Within PBEsol on rescaled r²SCAN geometries, interstitial Cl in ZrSi2 (Cmcm) (another low site, Cl takes a site of Si and pushes that atom out, Cl next to 2 Zr and 7 Si, host Si displaced off the lattice sites, 0.58 Å from the nearest ideal Si site) (remark: not checked against measurements) is found to have an energy relative to the most stable r2SCAN site (Cl with 2 Zr and 7 Si neighbors, host Si displaced off the lattice sites) excluding zero-point energy of 0.02 eV.
Within PBEsol on rescaled r²SCAN geometries, a helium interstitial in NTa (P-62m) (alternative low-energy configuration, He coordinated to 1 Ta and 3 N, 1.57 Å from the closest Ta site of the defect-free lattice) (remark: not checked against measurements) is found to have a ZPE-uncorrected site energy measured from the r2SCAN-preferred helium site (coordination of 4 Ta and 6 N) of -0.10 eV.
Interstitial Br in IrSi (Pnma) (another low site, Br next to 4 Ir and 5 Si, host Si/Ir displaced off the lattice sites, 1.07 Å from the nearest ideal Ir site) was studied in PBEsol on rescaled r²SCAN geometries (remark: not checked against measurements; the lowest interstitial has a host atom off its site, which may take a high barrier to reach; the small cell strains the interstitial, raising its energy), where its energy relative to the most stable r2SCAN site (Br with 6 Ir and 3 Si neighbors, host Si displaced off the lattice sites) excluding zero-point energy equals -0.23 eV.
Within DFT (r2SCAN), a chlorine interstitial in Al3Nb (I4/mmm) (additional low-lying site, Cl located 1.43 Å from the nearest unrelaxed Al position and adjacent to 5 Al and 1 Nb, host Al relaxed away from the lattice sites) (remark: not checked against measurements) is found to have a ZPE-uncorrected site energy measured from the r2SCAN-preferred chlorine site (coordination of 5 Al and 1 Nb) of 0.00 eV.
Within RPBE on rescaled r²SCAN geometries, a boron interstitial in NV2 (P-31m) (alternative low-energy configuration, B coordinated to 6 V and 2 N, 1.96 Å from the closest V site of the defect-free lattice) (remark: not checked against measurements; the lowest interstitial has a host atom off its site, which may take a high barrier to reach) is found to have an energy relative to the most stable r2SCAN site (B with 6 V and 1 N neighbors, host N displaced off the lattice sites) excluding zero-point energy of 0.13 eV.
Interstitial Ar in TiSi2 (Cmcm) (another low site, Ar takes a site of Si and pushes that atom out, Ar next to 2 Ti and 7 Si, host Si displaced off the lattice sites, 0.69 Å from the nearest ideal Si site) was studied in DFT (r2SCAN) (remark: not checked against measurements; the lowest interstitial has a host atom off its site, which may take a high barrier to reach; the small cell strains the interstitial, raising its energy), where its energy relative to the most stable r2SCAN site (Ar with 2 Ti and 7 Si neighbors, host Si displaced off the lattice sites) excluding zero-point energy equals 0.09 eV.
A carbon interstitial in B2Ti (P6/mmm) (a further low-energy position, C adjacent to 4 B and 2 Ti, 1.54 Å off the closest undisplaced Ti site) was studied in DFT (r2SCAN) (remark: not checked against measurements), where its E − E_min, E_min being r2SCAN's most stable C site (2 B neighbours, host B off its ideal sites), without zero-point correction equals 0.10 eV.
Within r²SCAN on rescaled RPBE geometries, a helium interstitial in Co (P63/mmc) (FM, alternative low-energy site, He with 4 Co neighbors, 1.39 Å from the closest perfect-lattice Co position) (remark: not checked against measurements; this functional tends to overestimate metals' moments) is found to have a relative site energy vs. the most stable RPBE site, He next to 3 Co, ZPE not included of 0.01 eV.
Within r²SCAN+rVV10 on rescaled r²SCAN geometries, a carbon interstitial in NTa2 (P-31m) (other low-energy geometry: C_N with the ejected host N off-lattice, C–Ta coordination number 6, C offset 0.04 Å from the nearest ideal N site) (remark: not checked against measurements; the lowest interstitial has a host atom off its site, which may take a high barrier to reach) is found to have an energy above the r2SCAN most stable configuration, 6-fold Ta-coordinated C with host N shifted from its lattice positions, ZPE not included of 0.10 eV.